Computed values

HSE06 run on Pb3WO6 (Pc) finished: computed VBM–CBM gap = 3.46 eV
r2SCAN run on K3Ag2O4 (Cmcm) finished: magnetic moment = 0.00 Bohr magnetons per atom